Calculated properties

- Al3Cu3ScZr2 (Amm2): GGA-PBEsol D(E) averaged from about 0.2 eV below to about 0.2 eV above EF 0.577 states/eV per atom
- MoN4Ru2Ti (P-3m1), at 12 GPa: LAK D(E) averaged from about 0.2 eV below to about 0.2 eV above EF 0.794 states/eV per atom
- ZrNbRu2Co2 (Imm2), on the lattice of TiNbRu2Co2: r2SCAN+rVV10 D(E) averaged from about 0.2 eV below to about 0.2 eV above EF 1.028 states/eV per atom
- L10 IrTi, -2.4% uniaxial strain along [001]: OFR2 D(E) averaged from about 0.2 eV below to about 0.2 eV above EF 0.936 states/eV per atom, mean Fermi speed 4.175 10⁵ m/s, uniaxial stress (tension positive) -5.367 GPa
- C2InSnTa4 (P-6m2): GGA-PBEsol D(E) averaged from about 0.2 eV below to about 0.2 eV above EF 0.430 states/eV per atom, Hill-averaged shear modulus GH 95.22 GPa, Hill Young's modulus EH 244.1 GPa, elastic constant C11 300.7 GPa, elastic constant C12 109.3 GPa, elastic constant C13 142.6 GPa
- CrTa7 (R-3m): revTPSS D(E) averaged from about 0.2 eV below to about 0.2 eV above EF 1.228 states/eV per atom
- Pd6TaZn (P4/mmm), at 9 GPa: r²SCAN (remark: doubtful) D(E) averaged from about 0.2 eV below to about 0.2 eV above EF 0.352 states/eV per atom
- C5NbSi3Ta (P3m1), +2% uniaxial strain along [1-100]: r²SCAN D(E) averaged from about 0.2 eV below to about 0.2 eV above EF 0.298 states/eV per atom, E_strain 5.308 meV/atom, uniaxial stress (tension positive) 7.241 GPa
- FeO6RuSb2 (Cm), -4.5% uniaxial strain along [100]: r²SCAN D(E) averaged from about 0.2 eV below to about 0.2 eV above EF 0.303 states/eV per atom, DOS spin polarization near EF -99.81 %, max. atomic spin moment ms 4.048 μB, E_strain 9.036 meV/atom, uniaxial stress (tension positive) -4.620 GPa
- AlNi4ZnZr2 (P-3m1): r2SCAN-L D(E) averaged from about 0.2 eV below to about 0.2 eV above EF 0.702 states/eV per atom
- Ce2O2Cl5 (Cmmm), -1.5% biaxial strain in the (010) plane: HSE (remark: doubtful) D(E) averaged from about 0.2 eV below to about 0.2 eV above EF 0.399 states/eV per atom
- Au2Bi2SbSn (Cm): GGA-PBEsol D(E) averaged from about 0.2 eV below to about 0.2 eV above EF 0.324 states/eV per atom